First-principles data

Task: estimate the r2SCAN result for interstitial Ga in Ti3Se in Cmcm.
Answer: Ga-induced change in net cell magnetic moment (one atom added) 0.00 Bohr magnetons

Q: What does r2SCAN give for an interstitial Ga atom (Ga_i) in Fe7InN2 in Fm-3m, no. 225?
A: The Ga-induced change in net cell magnetic moment (one atom added) is -0.73 Bohr magnetons.